With LAK on r²SCAN geometries, we obtain for an O atom (bonded to 1 In, 1 Ga and 1 Zn; 3.34 Å from the defect) at an O vacancy (charge +2; the missing O was bonded to 2 In, 1 Ga and 1 Zn; nearest metals In at 2.1 Å, Zn at 2.3 Å, Ga at 2.5 Å, In at 2.7 Å and In at 3.4 Å) in In-Ga-Zn oxide (amorphous, 4:2:3 metal atomic ratio) (remark: such values missed their lab check; a learned potential made the glass; the sign means little, as η is near 1) a C_Q(¹⁷O) of -4.97 MHz.

Calculations on gaseous SnCl3(NMe2) (name: trichloro(dimethylamido)tin) with G0W0@ωB97X-D3(BJ)//ωB97X-D3(BJ) yield an ionisation energy of occupied level 1, counted from the highest, degenerate levels grouped of 9.4 eV.

Calculations on an O atom (bonded to 2 In and 2 Zn; 3.99 Å from the defect) at an O vacancy (charge 0; the missing O was bonded to 1 In and 3 Zn; nearest metals Zn at 1.7 Å, Zn at 1.9 Å, Zn at 2.0 Å, In at 2.6 Å and Zn at 3.1 Å) in amorphous In-Zn oxide (In:Zn = 1:5) with r²SCAN (remark: not checked against measurements; a learned potential made the glass; it may ionize in a larger cell; with the core hole its sign may differ) yield an initial-state O 1s binding energy relative to the average for oxygen in the defect-free film of 0.02 eV and an initial-state O 1s core-level binding energy shift relative to the same atom in the defect-free structure of 0.23 eV.

With HSE, we obtain for Ga_Hf defect near the interface between amorphous HfO₂ and the amorphous InGaZn₄O₇ beneath it (layer: amorphous HfO₂, distance from interface 2: 2.1 Å, bonded atoms: 8 O) (remark: one site in one model) a total spin magnetic moment (q = 0) of 1 μB, a shortest bond distance from the Ga atom, to a neighbouring O, charge state 0 of 1.896 angstrom, an IAO-based partial atomic charge on Ga at total charge 0 of 0.98 e and a largest atomic Hirshfeld spin population, on O, charge state 0 of 0.50 μB.

Calculations on an oxygen vacancy close to the interface between SiO₂ and the polar faces of 4H-SiC (model 3) (0.8 Å into the a-SiO₂ from interface 1, (0001) Si face of 4H-SiC in contact with SiO₂, bonded to 2 Si) with TASK (remark: one site in one model; shallow levels aren't counted) yield a q (stable for all EF in the 4H-SiC gap) of 0.00 e.

With harmonic transition-state theory on r²SCAN+rVV10//rev-vdW-DF2, we obtain for I loss from MoI₄* to give MoI₃* and I* on the Si-terminated (110) facet of Mo₃Si already carrying 14.8 H adatoms per nm² (1.35 nm² of surface per periodic cell) (remark: the same calculation in rev-vdW-DF2 missed its lab check on clean surfaces' barriers; the layer rearranges into a higher form than its reference, and a lower one may exist; may be too fast, as any rise to the separated fragments isn't counted) a decadic logarithm of the reactive sticking coefficient at 300 °C in the absence of blocking by the layer of 0.0.

Calculations on wurtzite CdSe, space group P6₃mc (No. 186), doped with Al at 1.39% of the Cd sites (2.4×10^20 cm^-3) (uncharged dopants in a regular array, lattice held at its r2SCAN+rVV10 size and shape before doping, 3m symmetry at the dopant) with r²SCAN (remark: not checked against measurements) yield an average first-shell distance around aluminum of 2.422 angstrom, a minimum nearest-neighbour distance of Al of 2.421 angstrom, a maximum nearest-neighbour distance of Al of 2.424 angstrom, a deviation of the aluminum position from the ideal site of 0.00 angstrom and a mean bond distance between the atom to be replaced and its first neighbours in the perfect host crystal of 2.642 angstrom.

Calculations on the reaction AlH3(N(CH3)3)* → AlH2(N(CH3)3)* + H* on Al-terminated Al3Ta(110) precovered with 5.7 I per nm² (1.4 nm² cell) with rev-vdW-DF2 (remark: the layer rearranges into a higher form than its reference, and a lower one may exist) yield a length of the breaking Al-H bond in the transition state of 2.47 angstrom, a transition-state imaginary-mode wavenumber with immobile slab atoms, sign dropped of 272 cm^-1, a net charge on the adsorbate at the saddle point (Bader partitioning) of -0.11 e and a ZPE correction to the forward barrier of -0.07 eV.

With r²SCAN+rVV10, we obtain for the band of the antisymmetric Ti-O stretch of O bonded to three Ti (16 modes per cell) on TiN(111) with 1 ML O in the next-layer N positions and H on one third of the O (cell covering 0.9 square nanometres) (remark: an idealized termination) a mean length of the bonds involved in the stretch of 1.970 angstrom and a Cartesian IFC between the bonded atoms in the bond direction of 4.7 eV/Å².

With HSE06+rVV10 on r²SCAN+rVV10 geometries, we obtain for single Mg adatom on a free-standing pristine GaS monolayer (remark: not checked against measurements; the highest hop lies on one face, not in the crossing) a through-sheet diffusion barrier from where the atom lands of 1.46 eV.

With r²SCAN with semicore states, we obtain for an In atom (bonded to 6 O at 2.17 to 2.49 Å) in amorphous In-Zn oxide (In:Zn = 5:1) (defect-free, quenched sample 3) (remark: such values missed their lab check, which had only other elements; a learned potential made the glass) a quadrupole coupling constant C_Q of ¹¹⁵In of 225 MHz.

Calculations on a K atom occupying a Ga lattice site (K_Ga) in beta-Ga₂O₃ (space group C2/m) (6-fold O-coordinated Ga site, mean distance 2.00 Å, total magnetic moment 1 μB for q = -1 and 0 μB for q = -2) with HISS (remark: one charge is never the lowest (negative U); such values missed their lab check) yield a free-to-bound emission linewidth at 0 K (electron capture in charge state -1) of 0.59 eV.

Calculations on a Fe atom occupying a Hf lattice site (Fe_Hf) in HfZrO₄ (space group Pc) (μ_tot(q = -1) = 5 μB, μ_tot(q = -2) = 4 μB) with HISS (remark: the host also self-traps holes; such values missed their lab check) yield a vertical emission energy for radiative hole capture at charge state -2 of 2.56 eV and a vertical optical ionization energy, hole to the valence band, initial charge state -1 of 4.74 eV.

Calculations on the cleavage of CH₂OH* into HCHO* and H* on the Al/Cu-terminated (101) surface of θ-phase CuAl₂ with harmonic transition-state theory on r²SCAN+rVV10//rev-vdW-DF2 (remark: the same calculation in rev-vdW-DF2 missed its lab check on barriers) yield a decadic logarithm of the forward rate coefficient in s⁻¹ at 200 °C of 7.4, a decadic logarithm of the forward rate coefficient in s⁻¹ at 300 °C of 8.3, a decadic logarithm of the forward rate coefficient in s⁻¹ at 400 °C of 8.9 and a log₁₀(k_−1/s⁻¹), reverse step, per site with θ = 1 for each reacting adsorbate, T = 300 °C of 2.4.

With HSE, we obtain for Ge on C's site next to O on C's site in C (space group Fd-3m) (charge +1, spin 1/2, about Cs symmetry, nucleus: C with 4 C at 1.53 to 1.55 Å, 2.33 Å from the atom with the most spin) a ¹³C hyperfine A-tensor eigenvalue closest to zero of 25.1 MHz, an intermediate-magnitude principal value of the ¹³C hyperfine tensor of 25.7 MHz, a ¹³C hyperfine principal value Azz (largest in magnitude) of 36.4 MHz and a core-polarization correction to the ¹³C Fermi-contact hyperfine coupling of -3.04 MHz.

With RPBE on rescaled r²SCAN geometries, we obtain for the B-N pair (interstitial B and interstitial N) in Mo (space group Im-3m) (108-site supercell) (remark: not checked against measurements; the interaction reaches far, so further shells and periodic images may matter) a maximum binding energy among the configurations examined (attraction positive) of 0.392 eV.